DFT results

Boltzmann equation in the hybrid HSE06 gives PbAl4O8 (C2/m) a HSE06 coherence fraction κ_C/(κ_P + κ_C) at 300 K of 3.21 %, a κ_L anisotropy (max/min) at 300 K from the HSE06 phonon BTE of 2.25, a κ_L along the lowest-κ direction at 300 K (HSE06, BTE) of 9.74 W/m-K, a mode-averaged phonon linewidth normalized by frequency at 300 K with the HSE06 hybrid functional of 1.3 % and a mean phonon thermal conductivity at 300 K from Boltzmann transport with the HSE06 hybrid functional of 14.46 W/m-K.